compound, symmetry, system, functional, magnetization M [μB/atom]
orthorhombic SmOF, Pnma, "(001)-oriented surface, 3.4 Å slab", r²SCAN, 1.7